Within harmonic phonons (r²SCAN+rVV10, with PBEsol's Born charges), rhombohedral GdOCl (gadolinium oxide chloride) (R-3m, no. 166) is found to have a lowest optical phonon at Γ (negative if imaginary) by r2SCAN of 87 cm⁻¹, a highest phonon at Γ without the LO shift by r2SCAN of 494 cm⁻¹, a lowest phonon among the waves that double the cell (negative if imaginary) by r2SCAN of 15 cm⁻¹, a most imaginary phonon (negative, or 0 if there is none) by r2SCAN of 0 cm⁻¹, a top of the phonon spectrum by r2SCAN of 554 cm⁻¹ and a mean phonon frequency by r2SCAN of 245 cm⁻¹.